When Li2PuBr6 (space group P-31m) is calculated with r²SCAN+rVV10, the net magnetization is 0.4 μB/atom.

We ran r²SCAN+U on Fe2 La1 O6 Zn1 (space group #6) and found that its net magnetization is 0.0 μB/atom.

We ran r²SCAN+rVV10 on CsAgYBr6 (space group C2) and found that its net magnetization is 0.0 μB/atom.

When K4 Na1 Pa3 S8 (space group #166) is calculated with r²SCAN+rVV10, the net magnetization is 0.2 μB/atom.

When ZrMn10Si2 (space group P21) is calculated with DFT-r2SCAN, the net magnetization is 0.1 μB/atom.

When Hf2Zr6Fe (space group P-62m) is calculated with DFT-r2SCAN, the net magnetization is 0.0 μB/atom.

We ran DFT-r2SCAN on Ca1 La1 Y2 (space group #166) and found that its net magnetization is 0.1 μB/atom.

When Tl2HgPaBr6 (space group P1) is calculated with r²SCAN+rVV10, the net magnetization is 0.1 μB/atom.

When Pd1 Rh1 V1 Zn1 (space group #99) is calculated with DFT-r2SCAN, the net magnetization is 0.0 μB/atom.

We ran r²SCAN+U on Ca1 Cl2 Cu1 O2 Sr1 (space group #107) and found that its net magnetization is 0.0 μB/atom.

When C3 Cu1 Ti4 (space group #194) is calculated with DFT-r2SCAN, the net magnetization is 0.1 μB/atom.

When Co2 Ni1 Zr8 (space group #12) is calculated with DFT-r2SCAN, the net magnetization is 0.0 μB/atom.